| formula | symmetry | theory | result |
|---|---|---|---|
| rhombohedral Mg2Hg3S4Te | R3m, #160 | r²SCAN | volume 26.7 Å3/atom |
| tetragonal KMnF2Cl2 | P4/mmm, #123 | r²SCAN | magnetization M 0.67 μ_B/atom |